## reaction Mo((CH3)3CN)Cl* → Mo((CH3)3CN)* + Cl* on Mo(110)
harmonic transition-state theory on rev-vdW-DF2 results
remark: this method missed its lab check on barriers; a bond is so stretched that an adsorbate may be little more than its pieces; a ligand is bound by another atom than usual
log10 kb (s⁻¹ per site, unit coverages) at 300 °C: 7.7

## formation of N(CH3)2* and SiH2* from SiH2N(CH3)2* on (10-11)-oriented hexagonal MoSi2 with a terminating Si layer
harmonic transition-state theory on optB88-vdW//rev-vdW-DF2 results
remark: the same calculation in rev-vdW-DF2 missed its lab check on barriers; further bonds break past the saddle
log10 kb (s⁻¹ per site, unit coverages) at 300 °C: 9.2

## the reaction RuH(PF2)(PF3)2* → RuH(PF3)2* + PF2* on Ru(0001)
harmonic transition-state theory on r²SCAN+rVV10//rev-vdW-DF2 results
remark: the same calculation in rev-vdW-DF2 missed its lab check on barriers; a bond is so stretched that an adsorbate may be little more than its pieces; a ligand is bound by another atom than usual; the saddle has no imaginary mode on a rigid slab; an earlier saddle may be higher
log10 kb (s⁻¹ per site, unit coverages) at 300 °C: 8.1